Computed values

HSE06+D3(BJ) gives C5H10N2Te2 (C2/c) (at 4 GPa) a calculated Eg^dir of 2.039 eV and a harmonic average of the effective mass of holes over crystal directions of 0.697 m_e.
HSE06 predicts that Mg3Zn3S5Se (P1) has a calculated Eg^dir of 3.710 eV.
PBE0 predicts that CuBiO2 (P21/m) has a calculated Eg^dir of 2.915 eV.
PBE0 gives PbSnMgSe3 (P2_1/m) a calculated Eg^dir of 2.216 eV.
CAM-B3LYP gives Cd5Mg3Se6Te2 (R3m) a calculated Eg^dir of 3.422 eV.
r²SCAN+rVV10 gives C2N2Te3 (Pnma) a calculated Eg^dir of 1.711 eV.
HSE06@PBE predicts that Ga4TeSe3 (P63mc) has a calculated Eg^dir of 1.090 eV.
HSE06 predicts that AlGaS2Te (Pmm2) (+4.5% shear deformation between [100] and [001]) has a calculated Eg^dir of 3.268 eV, a harmonic average of the effective mass of holes over crystal directions of 2.106 m_e, a ΔE vs. the undeformed cell of 3.713 meV atom⁻¹ and a shear stress τ of 1.020 GPa.